Simulation summary

crystal	symmetry	functional	energy of formation [eV per atom]
AlCHfW	P-6m2	PBEsol	-0.4
N3VZr2	P-3m1	MACE-MPA-0 (machine-learned potential)	-1.4
Nb3W5	R32	AM05	0.1
ordered Mg2Sn0.75Si0.25	Pm-3m	PBEsol	-0.2